Crystal	Space group	System	Method	Result
ScNi2Pb	Fm-3m	-	PBEsol+DMFT	long-time d-shell moment in the paramagnet (maximum over sites) 0.082 μB; largest instantaneous d-electron local moment 0.958 μB; quasiparticle mass enhancement 1/Z 1.286
V4SnC2Se	P-6m2	-	PBEsol+DMFT	long-time d-shell moment in the paramagnet (maximum over sites) 0.243 μB; largest instantaneous d-electron local moment 1.840 μB; quasiparticle mass enhancement 1/Z 1.330
YTi2Mn3	P4/mmm	at the lattice parameters of YTi2Ru3	PBEsol+DMFT	long-time d-shell moment in the paramagnet (maximum over sites) 2.007 μB; largest instantaneous d-electron local moment 2.709 μB
MoGe	P2_13	-	PBEsol+DMFT	long-time d-shell moment in the paramagnet (maximum over sites) 0.157 μB; largest instantaneous d-electron local moment 1.770 μB; quasiparticle mass enhancement 1/Z 1.141
Fe3Co4Ge	P4/mmm	under 2 GPa pressure	PBEsol+DMFT	long-time d-shell moment in the paramagnet (maximum over sites) 2.531 μB; largest instantaneous d-electron local moment 2.753 μB
KNbS3	R-3	-	PBEsol+DMFT	long-time d-shell moment in the paramagnet (maximum over sites) 0.000 μB; largest instantaneous d-electron local moment 1.611 μB
Ta2Nb	P4/nmm	-	PBEsol+DMFT	long-time d-shell moment in the paramagnet (maximum over sites) 0.127 μB; largest instantaneous d-electron local moment 1.739 μB; quasiparticle mass enhancement 1/Z 1.040
Ni2PbO4	Fd-3m	-	PBEsol+DMFT	long-time d-shell moment in the paramagnet (maximum over sites) 1.831 μB; largest instantaneous d-electron local moment 1.883 μB